{"compound": "ordered ZnS0.5Te0.5", "space_group": "No. 122", "method": "MACE-MPA-0 (machine-learned potential)", "arithmetic mean of the Voigt and Reuss shear moduli [GPa]": 25.68, "Hill Young's modulus EH [GPa]": 66.34, "c11 [GPa]": 78.71, "c12 [GPa]": 43.38, "c13 [GPa]": 42.63, "c33 [GPa]": 65.05}
{"compound": "RePd12", "space_group": "Im-3", "method": "PET-OMat-S (machine-learned potential)", "arithmetic mean of the Voigt and Reuss shear moduli [GPa]": 47.59, "Hill Young's modulus EH [GPa]": 129.9, "c11 [GPa]": 237.8, "c12 [GPa]": 121.1, "c44 [GPa]": 41.53, "polycrystalline Poisson's ratio ν (Hill average)": 0.365}